Calculated properties

orthorhombic Ga2Zn6Ag3BO12 (space group I222, no. 23), biaxial ε_∥ = +0.75%, (010) plane by r²SCAN → total energy per atom referenced to zero strain 0.454 meV per atom, mean in-plane normal stress in the tension-positive convention 0.829 GPa